Computed values

At the Quantum ESPRESSO (PBE, charged gate) level, the F/Si6/CH3 stack (−2.5% strain, 1.2E13 electrons/cm²) shows an electric-field-induced band gap shift of -23 meV, a gate bias of -0.367 V and a capacitive effective thickness of 1.88 nm.
At the DFT code (LDA, rigid bands) level, CN|Si2|F with 15×10¹² electrons per cm² shows an electric-field-induced band gap shift of -17 meV, a gate bias of -2.38 V and a capacitive effective thickness of 1.73 nm.
According to our DFT code (LDA, rigid bands), H|Ge1Si1|CN at −1.5% strain with 6×10¹² holes per cm² has an electric-field-induced band gap shift of 42 meV.
At the r2SCAN level, H|Ge1Si1|F at +1.8% strain with 5×10¹² electrons per cm² shows an electric-field-induced band gap shift of 2 meV.
According to Quantum ESPRESSO (PBE, charged gate), 3% compressively strained CN/Ge1Si1Ge1Si1/F with a sheet electron concentration n_s = 8.3×10¹² cm⁻² has an electric-field-induced band gap shift of -22 meV, a gate bias of -2.75 V and a capacitive effective thickness of 1.78 nm.
At the VASP (PBE, rigid bands) level, CN|Si4|CH3 at −2.5% strain with 19×10¹² electrons per cm² shows an electric-field-induced band gap shift of -37 meV, a gate bias of -1.76 V and a capacitive effective thickness of 1.79 nm.